Simulation summary

Within rev-vdW-DF2, SiCl4 (I-43m) (at 0.5 GPa) is found to have an electron effective mass of 0.70 m_e.

Within GGA-PBEsol, CaFeOSe (P21) (remark: doubtful) is found to have an electron effective mass of 4.60 m_e.